{"formula": "amorphous HfO2 bearing 6.7 OH groups per square nanometer", "case": "surface O atom (bonded to 2 H and Hf; donating 2 H bonds to O; 1.5 Å below the adsorbate-free surface's top heavy atom) beside adsorbed atomic S, coverage 0.84 per nm²", "xc": "HSE06 ΔSCF on r2SCAN+rVV10 geometries", "remark": "its lab check passed, but had no case like this; one small patch, and a learned potential made the glass; a bond of the surface opens", "O 1s binding energy (referenced to the vacuum level of the adsorbate-free surface, calibrated to one measured line) [eV]": 538.07, "oxygen 1s core-electron binding energy shift (ΔCEBE) from the same level in the substrate [eV]": 3.72}